Simulation summary

Compound, Symmetry, System, Theory, Calculated band-gap energy [eV]
MgPb2SnSe4, "C2/m, No. 12", -, TM, 0.38
Ba2SeTe(110) slab, "P4/mmm, No. 123", 6.8 Å thick, HSE06, 2.78